{"compound": "interstitial F at the Σ5 (310)[001] symmetric tilt grain boundary in θ-CuAl2", "system": "one solute atom per 0.91 nm²", "method": "r2SCAN", "remark": "not checked against measurements", "segregation energy from an interstitial site in bulk CuAl2 (negative if bound) (most stable site) [eV]": -0.11}
{"compound": "interstitial C at the coincidence interface of Al-terminated θ-CuAl2(001) with two sheets of graphene", "system": "one solute atom per 1.08 nm², matched at 3:20 surface cells, rotated by 15°, graphene strained by 3.5% and -0.4%", "method": "rev-vdW-DF2", "remark": "not checked against measurements; an idealized interface, with no sites tried inside the graphene", "segregation energy from an interstitial site in bulk CuAl2 (negative if bound) (most stable site) [eV]": 0.17}